{"formula": "Sc4GeO8", "sg": "C2/m", "case": "(100) face, film thickness 5.0 Å", "xc": "HSE06", "electron affinity [eV]": 2.9}
{"formula": "CaPd4Bi2", "sg": "P42/mnm", "xc": "MACE-MPA-0 (machine-learned potential)", "remark": "without LO-TO splitting", "top zone-centre optical mode [cm⁻¹]": 160}
{"formula": "Sr2Mg2SiSn", "sg": "P21/m", "xc": "r2SCAN-L", "remark": "doubtful: it includes the strain energy of another functional's geometry", "formation energy [eV atom⁻¹]": -0.5}
{"formula": "CoRuMg2Sb2", "sg": "C2/c", "case": "neutral antisite Mg on the Co sublattice, 24-atom supercell, referenced to the pure elements", "xc": "SOGGA", "remark": "doubtful: it includes the strain energy of another functional's geometry", "E_f [eV]": 0.6}
{"formula": "ZnAg6Au5", "sg": "Immm", "case": "(001) face, film thickness 18.1 Å", "xc": "HSE06", "remark": "doubtful", "N(E) within ~0.2 eV of EF [states/eV per atom]": 0.252}
{"formula": "Mn5Si3-type pentatitanium trisilicide", "case": "Ag on the Ti site (8-fold site), 1 of 30 replaced", "xc": "HSE06", "N(E) within ~0.4 eV of EF [states/eV per atom]": 0.442}
{"formula": "Ag2Ni2CoRh", "sg": "P1", "xc": "PBEsol", "remark": "doubtful: the reference from which the result counts may be unsound", "ΔE_mix vs. Cm RhCo3Ag2 and Cm RhNi3Ag2 [meV/atom]": 9.294}
{"formula": "IrY3O", "sg": "Cmcm", "xc": "r2SCAN", "N(E) within ~0.2 eV of EF [states/eV per atom]": 0.579}
{"formula": "HgCuNaGeS4", "sg": "C2", "xc": "WC", "calculated band gap Eg [eV]": 0.4}
{"formula": "Zn3Ni2Pd", "sg": "P4/mmm", "case": "(110) face, film thickness 3.9 Å", "xc": "HSE06", "calculated band gap Eg [eV]": 0.0}
{"formula": "HfAg2RbCsSe4", "sg": "P2", "case": "neutral Hf vacancy, 36-site supercell", "xc": "PBEsol", "remark": "doubtful: the moment doesn't fit the electron count, so bands are partly filled on this k-mesh", "net magnetic moment of the simulation cell (spin only) [Bohr magnetons]": 1.421, "maximum local spin moment [Bohr magnetons]": 0.216}
{"formula": "ScTaO4", "sg": "P2/m", "xc": "LDA", "remark": "doubtful", "me* [mₑ]": 1.45}